1. aqueous-phase [Ge(OH)5]−, trigonal bipyramidal, singlet: ωB97M-V/SMD//B3LYP-D4 with no outer waters lowest Wiberg bond order from Ge to hydroxide 0.57, highest Wiberg bond order from Ge to hydroxide 0.68